Simulation summary

Compound	Symmetry	Theory	Width of the transparency window above the lowest plasmon [eV]	Width of the hyperbolic energy window [eV]	Chroma	Lightness in CIE L*a*b* colour space	Color coordinate a*	Colour coordinate b*
InAg2K2	No. 71	r2SCAN	0.00	0.53	4	83	-4	-2